DFT results

According to DFT (r2SCAN), RbBiO$_2$ (C2/c, monoclinic) has a minimum site-exchange energy of two unlike atoms of 1.48 eV.

According to DFT (r2SCAN), Ho$_3$Er$_3$MnBi$_2$ (P-62m, hexagonal) has a minimum site-exchange energy of two unlike atoms of -0.06 eV.

At the DFT (r2SCAN) level, MnCo$_7$ (Fm-3m, cubic) shows a minimum site-exchange energy of two unlike atoms of -0.01 eV.

At the DFT (r2SCAN) level, HfZr$_2$N$_4$ (Pnma, orthorhombic) (elements: metals) shows a minimum site-exchange energy of two unlike atoms of 0.01 eV.

According to DFT (r2SCAN), Ag$_3$SbS$_4$ (I-42m, tetragonal) has a minimum site-exchange energy of two unlike atoms of 2.59 eV.

At the r2SCAN+rVV10 level, ScTe$_5$ (Cmcm, orthorhombic) shows a minimum site-exchange energy of two unlike atoms of 1.73 eV.

According to DFT (r2SCAN), FeNiPt2 (P4/mmm) has a minimum site-exchange energy of two unlike atoms of 0.45 eV.

According to DFT (r2SCAN), Sm$_6$MoO$_{12}$ (R-3, rhombohedral) has a minimum site-exchange energy of two unlike atoms of 1.47 eV.